{"formula": "Zn2CdMg3O6", "sg": "#156", "xc": "MACE-MPA-0 (machine-learned potential)", "remark": "doubtful: the cell and its end members may not have kept one structure", "mixing energy relative to Mg2ZnO3 and Cd2ZnO3 in the P-3m1 structure [meV per atom]": 13.78}
{"formula": "ZnCdMgO3", "sg": "#156", "xc": "PBE+D3(BJ)", "remark": "doubtful: it includes the strain energy of another functional's geometry", "mixing energy relative to Mg2ZnO3 and Cd2ZnO3 in the P-3m1 structure [meV per atom]": 24.83}